Relaxed structures from a DFT study of the reaction O-H* + Sb(NMe2)3 → O-Sb(NMe2)2* + HNMe2 (first ligand exchange) on α-cristobalite SiO2(101) with 4.9 single silanols per nm²

They can include metastable forms and reference structures, such as a clean host or a free molecule. Learned potentials proposed many of the starting structures, and made any amorphous part.

A slab (C4H27N2O64SbSi32), relaxed in r2SCAN+rVV10 with the first 40 atoms held:
130
Lattice="12.8567 0 0 -2.0524 12.6918 0 0 0 27.5" pbc="T T F"
H 7.08 2.814 6
H 3.353 5.987 6
H -0.375 9.16 6
H 8.755 12.333 6
H 1.73 0.184 6.474
H 10.859 3.357 6.474
H 7.132 6.53 6.474
H 3.405 9.703 6.474
O 5.86 1.102 7.332
O 2.133 4.275 7.332
O 11.262 7.448 7.332
O 7.535 10.621 7.332
Si 6.589 2.542 7.355
Si 2.862 5.715 7.355
Si -0.866 8.888 7.355
Si 8.264 12.061 7.355
Si 2.254 0.295 7.843
O 9.267 0.518 7.773
Si 11.383 3.467 7.843
O 5.539 3.691 7.773
Si 7.656 6.64 7.843
O 1.812 6.864 7.773
Si 3.929 9.813 7.843
O 10.941 10.037 7.773
O 0 2.816 7.898
O 9.129 5.989 7.898
O 5.402 9.162 7.898
O 1.675 12.335 7.898
Si 5.232 0.017 8.345
O 2.383 1.84 8.29
Si 1.505 3.19 8.345
O 11.512 5.013 8.29
Si 10.634 6.363 8.345
O 7.785 8.186 8.29
Si 6.907 9.536 8.345
O 4.058 11.358 8.29
O 7.806 2.577 8.414
O 4.078 5.75 8.414
O 0.351 8.923 8.414
O 9.481 12.096 8.414
Si 10.773 11.236 8.844
Si 9.106 1.719 8.854
O 10.408 2.675 8.863
Si 5.38 4.894 8.851
O 6.682 5.849 8.863
Si 1.651 8.067 8.856
O 2.955 9.019 8.863
O -0.776 12.187 8.867
O 5.249 0.649 9.834
O 1.521 3.796 9.839
O 10.677 7.004 9.823
O 6.949 10.177 9.821
O 10.501 10.637 10.318
O 8.921 1.151 10.355
O 5.199 4.333 10.355
O 1.465 7.52 10.367
O 9.266 5.287 11.211
O 5.497 8.496 11.216
O 1.752 11.66 11.216
Si 4.596 0.382 11.288
O 0.076 2.141 11.305
Si 0.882 3.546 11.296
Si 10.015 6.722 11.259
Si 6.284 9.912 11.259
O -0.125 4.766 11.631
O 8.963 7.898 11.601
O 5.263 11.11 11.599
O 3.591 1.591 11.666
Si 11.046 10.795 11.828
Si 9.404 1.33 11.892
Si 5.689 4.54 11.885
Si 1.938 7.725 11.905
O -0.339 10.15 11.929
O 10.872 0.701 12.12
O 7.167 3.935 12.113
O 3.414 7.117 12.139
O -1.672 12.35 12.241
O 9.529 2.89 12.3
O 5.793 6.103 12.284
O 2.036 9.279 12.334
Si 1.153 10.639 12.33
O 5.757 0.357 12.417
Si 12.425 1.047 12.393
O 2.05 3.564 12.41
Si 8.716 4.281 12.365
O 11.168 6.753 12.394
Si 4.963 7.483 12.369
O 7.445 9.911 12.386
Si 8.75 9.026 12.743
O 8.345 0.554 12.833
Si 3.395 2.742 12.797
O 4.654 3.753 12.834
Si -0.361 5.903 12.758
O 0.9 6.909 12.846
O 10.038 10.005 12.825
Si 5.047 12.215 12.766
O 1.13 11.383 13.739
O 8.933 5.008 13.813
O 5.179 8.204 13.821
O -0.158 1.653 13.88
H 9.833 4.957 14.165
O -0.705 5.202 14.191
H 6.084 8.178 14.163
O 8.412 8.3 14.163
H 4.917 10.506 14.19
O 4.846 11.469 14.196
O 3.259 2.125 14.285
H 8.69 7.38 14.251
H 0.483 1.161 14.427
H -0.262 4.369 14.386
H 2.497 1.552 14.509
H -1.287 11.242 14.789
H 0.067 9.413 15.038
H 1.426 8.354 15.428
Sb 1.699 12.03 15.492
N 1.791 0.158 15.682
C -1.311 11.826 15.707
C 0.74 9.108 15.839
H 10.559 12.297 15.783
N 1.467 10.241 16.374
H 0.14 8.625 16.62
H -1.202 11.145 16.562
C 1.719 0.964 16.908
H 0.777 1.522 16.934
H 2.538 1.687 16.934
H 3.107 9.085 17.049
C 2.424 9.872 17.398
H 3.029 10.733 17.693
H 1.762 0.352 17.82
H 1.917 9.5 18.298

A slab (C4H27N2O64SbSi32), relaxed in r2SCAN+rVV10 with the first 40 atoms held:
130
Lattice="12.8567 0 0 -2.0524 12.6918 0 0 0 27.5" pbc="T T F"
H 7.08 2.814 6
H 3.353 5.987 6
H -0.375 9.16 6
H 8.755 12.333 6
H 1.73 0.184 6.474
H 10.859 3.357 6.474
H 7.132 6.53 6.474
H 3.405 9.703 6.474
O 5.86 1.102 7.332
O 2.133 4.275 7.332
O 11.262 7.448 7.332
O 7.535 10.621 7.332
Si 6.589 2.542 7.355
Si 2.862 5.715 7.355
Si -0.866 8.888 7.355
Si 8.264 12.061 7.355
Si 2.254 0.294 7.843
O 9.266 0.518 7.774
Si 11.383 3.467 7.843
O 5.539 3.691 7.774
Si 7.656 6.64 7.843
O 1.812 6.864 7.774
Si 3.929 9.813 7.843
O 10.942 10.037 7.774
O 0 2.816 7.898
O 9.129 5.989 7.898
O 5.402 9.162 7.898
O 1.675 12.335 7.898
Si 5.232 0.017 8.345
O 2.383 1.84 8.29
Si 1.505 3.19 8.345
O 11.512 5.013 8.29
Si 10.634 6.363 8.345
O 7.785 8.186 8.29
Si 6.907 9.536 8.345
O 4.058 11.358 8.29
O 7.806 2.577 8.414
O 4.078 5.75 8.414
O 0.351 8.923 8.414
O 9.48 12.096 8.414
Si 10.777 11.238 8.85
Si 9.108 1.72 8.854
O 10.407 2.678 8.864
Si 5.375 4.89 8.861
O 6.68 5.845 8.865
Si 1.65 8.067 8.855
O 2.956 9.018 8.864
O -0.775 12.191 8.865
O 5.236 0.658 9.83
O 1.518 3.856 9.806
O 10.661 6.998 9.826
O 6.951 10.162 9.827
O 10.551 10.661 10.341
O 8.943 1.15 10.358
O 5.178 4.333 10.369
O 1.451 7.518 10.364
O 0.104 2.155 11.221
Si 0.862 3.589 11.247
O 9.189 5.329 11.228
O 5.493 8.476 11.228
O 1.753 11.662 11.213
Si 4.586 0.392 11.286
Si 9.98 6.744 11.259
Si 6.271 9.899 11.257
O -0.181 4.777 11.589
O 8.961 7.95 11.591
O 5.246 11.102 11.571
O 3.574 1.587 11.676
Si 9.405 1.358 11.898
Si 5.633 4.513 11.916
Si 1.909 7.713 11.906
Si 11.052 10.858 11.867
O 3.387 7.112 12.142
O -0.337 10.226 12.059
O 10.885 0.783 12.174
O 7.118 3.926 12.151
O 9.489 2.924 12.289
O 2.039 3.641 12.342
O 5.739 6.076 12.324
O 2.016 9.265 12.34
O -1.679 12.418 12.257
O 5.775 0.382 12.389
Si 12.445 1.132 12.378
Si 8.664 4.305 12.377
O 11.13 6.758 12.399
Si 4.935 7.472 12.38
O 7.417 9.925 12.4
Si 1.192 10.662 12.366
Si -0.401 5.893 12.742
Si 8.744 9.066 12.746
Si 5.05 12.216 12.73
O 8.355 0.546 12.82
Si 3.304 2.732 12.8
O 0.863 6.897 12.837
O 10.01 10.069 12.831
O 4.608 3.703 12.87
O -0.126 1.825 13.826
O 8.896 5.017 13.831
O 5.149 8.209 13.826
O 1.376 11.443 13.756
H 0.818 1.889 14.07
O 2.812 2.119 14.202
H 9.805 4.972 14.162
O -0.74 5.161 14.159
H 8.713 7.411 14.249
H 6.052 8.175 14.173
O 8.428 8.328 14.165
H 4.95 10.508 14.16
O 4.836 11.467 14.161
H -0.384 4.275 14.289
H 3.253 1.386 14.778
H 5.719 0.859 14.857
H -1.759 10.957 15.091
H -0.777 12.424 15.082
Sb 1.864 11.125 15.637
C -1.128 11.606 15.711
C 5.28 1.099 15.822
N 3.933 0.517 15.923
H 5.2 2.188 15.894
N -0.009 10.875 16.27
H -0.99 9.005 16.42
H -1.76 12.027 16.503
H 5.957 0.753 16.612
C -0.388 9.697 17.023
H 3.177 2.041 17.137
C 3.306 0.955 17.174
H 2.329 0.493 17.297
H 0.497 9.159 17.371
H -0.979 9.971 17.906
H 3.917 0.72 18.057

A slab (C4H27N2O64SbSi32), relaxed in r2SCAN+rVV10 with the first 40 atoms held:
130
Lattice="12.8567 0 0 -2.0524 12.6918 0 0 0 27.5" pbc="T T F"
H 7.08 2.814 6
H 3.353 5.987 6
H -0.375 9.16 6
H 8.755 12.333 6
H 1.73 0.184 6.474
H 10.859 3.357 6.474
H 7.132 6.53 6.474
H 3.405 9.703 6.474
O 5.86 1.102 7.332
O 2.133 4.275 7.332
O 11.262 7.448 7.332
O 7.535 10.621 7.332
Si 6.589 2.542 7.355
Si 2.862 5.715 7.355
Si -0.866 8.888 7.355
Si 8.264 12.061 7.355
Si 2.254 0.295 7.843
O 9.267 0.518 7.773
Si 11.383 3.467 7.843
O 5.539 3.691 7.773
Si 7.656 6.64 7.843
O 1.812 6.864 7.773
Si 3.929 9.813 7.843
O 10.941 10.037 7.773
O 0 2.816 7.898
O 9.129 5.989 7.898
O 5.402 9.162 7.898
O 1.675 12.335 7.898
Si 5.232 0.017 8.345
O 2.383 1.84 8.29
Si 1.505 3.19 8.345
O 11.512 5.013 8.29
Si 10.634 6.363 8.345
O 7.785 8.186 8.29
Si 6.907 9.536 8.345
O 4.058 11.358 8.29
O 7.806 2.577 8.414
O 4.078 5.75 8.414
O 0.351 8.923 8.414
O 9.481 12.096 8.414
Si 10.774 11.238 8.845
Si 9.11 1.721 8.853
O 10.408 2.68 8.863
Si 5.376 4.891 8.86
O 6.681 5.845 8.864
Si 1.65 8.065 8.854
O 2.954 9.018 8.864
O -0.774 12.186 8.867
O 5.24 0.647 9.839
O 1.518 3.852 9.808
O 10.672 7.004 9.823
O 6.952 10.16 9.826
O 10.509 10.662 10.33
O 8.959 1.153 10.359
O 5.18 4.332 10.367
O 1.454 7.498 10.356
O 0.155 2.123 11.238
O 9.218 5.315 11.208
O 5.501 8.477 11.235
O 1.775 11.646 11.226
Si 4.613 0.373 11.306
Si 0.89 3.57 11.259
Si 9.998 6.733 11.255
Si 6.282 9.899 11.263
O -0.166 4.741 11.62
O 8.968 7.927 11.596
O 5.267 11.107 11.582
O 3.596 1.561 11.713
Si 11.039 10.825 11.844
Si 9.431 1.36 11.896
Si 5.655 4.511 11.909
Si 1.922 7.695 11.895
O -0.349 10.17 11.967
O 7.143 3.922 12.123
O 3.4 7.097 12.131
O 10.912 0.776 12.169
O 9.522 2.925 12.289
O 2.079 3.635 12.338
O 5.76 6.074 12.319
O 2.019 9.25 12.313
Si 1.165 10.624 12.326
O -1.661 12.376 12.271
O 5.79 0.351 12.418
Si 12.474 1.103 12.387
Si 8.686 4.3 12.362
O 11.15 6.744 12.392
Si 4.945 7.465 12.38
O 7.437 9.912 12.397
Si -0.386 5.88 12.75
O 8.376 0.563 12.82
Si 3.34 2.728 12.817
O 0.882 6.881 12.836
Si 8.751 9.042 12.752
O 10.027 10.036 12.835
Si 5.087 12.214 12.756
O 4.643 3.697 12.871
O -0.092 1.78 13.842
O 8.903 5.028 13.811
O 5.137 8.193 13.833
O 1.256 11.36 13.752
H 0.852 1.901 14.059
O 2.843 2.161 14.235
H 9.803 4.976 14.16
O -0.728 5.179 14.183
H 8.686 7.372 14.233
H 6.038 8.18 14.185
O 8.433 8.302 14.168
H 4.914 10.502 14.165
O 4.971 11.464 14.19
H -0.361 4.301 14.337
H 3.136 1.374 14.826
H 2.244 8.368 15.279
H 2.826 10.034 15.316
Sb 0.067 11.359 15.323
H 3.086 12.29 15.325
C 2.266 9.288 15.877
N 3.264 0.271 16
C 4.693 0.05 16.208
H 0.049 7.831 16.168
N 0.923 9.756 16.158
H 5.184 1.016 16.376
C 0.074 8.75 16.768
H 2.809 9.074 16.807
H -0.951 9.114 16.869
H 1.583 1.076 16.99
H 2.841 12.105 17.079
C 2.654 0.932 17.155
H 3.106 1.92 17.289
H 0.433 8.487 17.771
H 2.792 0.368 18.086
